Calculated properties

We ran MACE-MPA-0 (machine-learned potential) on Pd2AuIn4 in C2/m (+1.5% shear strain between [010] and [001]) and found that its strain energy per atom is 0.367 meV atom⁻¹ and its shear stress is 0.348 GPa.